r2SCAN on HSE06 geometries gives the complex formed by Cu at an interstitial site and a N-for-O substitution (Cu_i–N_O) in monoclinic hafnia (space group P2_1/c, #14) (charge +1, spin 1/2, on the O site with 3 Hf at a mean 2.08 Å, about C1 symmetry, nucleus: Cu with 1 N at 1.90 Å, 3 O at 1.94 to 1.95 Å and 2 Hf at 2.52 to 2.54 Å, part of the defect and with the most spin) a spin density integrated over the atom's Voronoi cell of 0.510 electrons.